Simulation summary

We ran HSE06 on Ce on Hf's site in amorphous HfO2 (mean over sites) (remark: this method missed its lab check; a learned potential made the glass; only 2 of 6 sites gave a value) and found that its +1 → 0 charge transition level above the valence band top, atoms fixed in the relaxed structure of charge state +1 is 2.17 eV and its E_C − E_t, vertical transition +1 → 0 is 3.42 eV.

We ran HSE06 on a Fe-for-Si substitution in amorphous Si33.33O66.67 (site-averaged) (remark: this method missed its lab check; a learned potential made the glass; HSE06 spreads holes too much in silica; often inside a band) and found that its 0 → +1 charge transition level above the valence band top, atoms fixed in the relaxed structure of charge state 0 is -0.37 eV, its E_C − E_t, vertical transition 0 → +1 is 7.87 eV, its -1 → -2 charge transition level above the valence band top, atoms fixed in the relaxed structure of charge state -1 is 8.29 eV and its E_C − E_t, vertical transition -1 → -2 is -0.80 eV.